Q: What does r2SCAN molecular dynamics give for the recoil ejection of Cl from the surface of originally bare monoclinic ZrO$_{2}$($\bar{1}$11) on which O has been replaced by 2 Cl at 0.8 per nm² (kick along the outward normal to the Cl atom, which has 2 Cl-Zr bonds to the surface and lies 0.16 Å below the highest atom, 1.33 nm² cell at 0 K, one trajectory after a recoil of 6.208 eV)?
A: The force pulling the Cl atom back toward the surface at 9.18 fs is 1.88 eV/Å, the force pulling the Cl atom back toward the surface at 19.38 fs is 1.97 eV/Å, the force pulling the Cl atom back toward the surface at 28.8 fs is 1.66 eV/Å, the force pulling the Cl atom back toward the surface at 41.38 fs is 1.26 eV/Å, the force pulling the Cl atom back toward the surface at 55.44 fs is 0.95 eV/Å and the force pulling the Cl atom back toward the surface at 68.3 fs is 0.70 eV/Å.